Hf$_2$TiB$_4$N [No. 166] / DFT-r2SCAN / V/N 9.8 Å³/atom
LiSc$_2$HfO$_2$N$_2$ [No. 166] / r2SCAN+rVV10 / V/N 10.8 Å³/atom